## YInGa2O6 in No. 164, +3% biaxial strain in the (0001) plane
PET-OMAD-S (machine-learned potential) results
E(ε) − E(0): 14.01 meV/atom
mean biaxial stress (tension positive): 5.906 GPa

## Ni3Ga4 in No. 12, +4.5% shear strain between [010] and [100]
PET-OMat-S (machine-learned potential) results
E(ε) − E(0): 2.107 meV/atom
σ_shear: 1.002 GPa

## CuPt-ordered InP0.5As0.5, +1.5% biaxial strain in the (0001) plane
DFT-PBE results
E(ε) − E(0): 3.922 meV/atom
mean biaxial stress (tension positive): 1.650 GPa

## Mg2ZnO3 in No. 164, +1% biaxial strain in the (0001) plane
DFT (LDA) results
E(ε) − E(0): 2.066 meV/atom
mean biaxial stress (tension positive): 3.845 GPa

## anatase TiO2 in I41/amd, -0.8% biaxial strain in the (100) plane
GFN1-xTB (tight binding) results
E(ε) − E(0): 0.497 meV/atom
mean biaxial stress (tension positive): -0.997 GPa

## ordered Sn0.5Si0.5O2 in No. 31, -2.4% biaxial strain in the (001) plane
DFT-PBE results
E(ε) − E(0): 13.75 meV/atom
mean biaxial stress (tension positive): -8.784 GPa

## Ti5CN4 in No. 71, -0.8% uniaxial strain along [001]
GFN1-xTB (tight binding) results
E(ε) − E(0): 0.450 meV/atom
uniaxial tensile stress (negative in compression): -2.341 GPa

## CuAu-ordered Ga0.5Al0.5N, +2% biaxial strain in the (001) plane
SCAN results
E(ε) − E(0): 7.144 meV/atom
mean biaxial stress (tension positive): 5.280 GPa

## Ti2CuAl3 in No. 8, +1.5% biaxial strain in the (010) plane, other dimensions held
MACE-MPA-0 (machine-learned potential) results
E(ε) − E(0): 5.442 meV/atom
mean biaxial stress (tension positive): 3.658 GPa

## ordered Ge0.5Si0.5O2 in No. 20, +3% biaxial strain in the (001) plane, other dimensions held
DFT-PBEsol results
E(ε) − E(0): 3.828 meV/atom
mean biaxial stress (tension positive): 1.486 GPa

## tetragonal BaTiO3, +1.5% biaxial strain in the (100) plane, other dimensions held
rigid-ion Morse (force field) results
remark: doubtful
E(ε) − E(0): 6.104 meV/atom
mean biaxial stress (tension positive): 4.886 GPa

## SiNb2N3 in P-3m1, -3.6% biaxial strain in the (0001) plane, other dimensions held
SevenNet-l3i5 (machine-learned potential) results
E(ε) − E(0): 57.18 meV/atom
mean biaxial stress (tension positive): -27.86 GPa

## HfTiO4 in C2/m, +3% biaxial strain in the (010) plane, other dimensions held
PET-OMat-S (machine-learned potential) results
E(ε) − E(0): 28.66 meV/atom
mean biaxial stress (tension positive): 10.88 GPa

## Ga4Al2P3As3 in Cm, +2% uniaxial strain along [010]
PET-OMat-S (machine-learned potential) results
E(ε) − E(0): 2.934 meV/atom
uniaxial tensile stress (negative in compression): 2.113 GPa

## SnS2, atomically thin sheet, -1.6% uniaxial strain along a shortest lattice vector
PET-OMat-S (machine-learned potential) results
E(ε) − E(0): 2.180 meV/atom
uniaxial stress (tension positive): -1.111 N/m

## TiSiO4 in No. 65, +2% uniaxial strain along [001], other dimensions held
MACE-MPA-0 (machine-learned potential) results
E(ε) − E(0): 6.139 meV/atom
uniaxial tensile stress (negative in compression): 10.34 GPa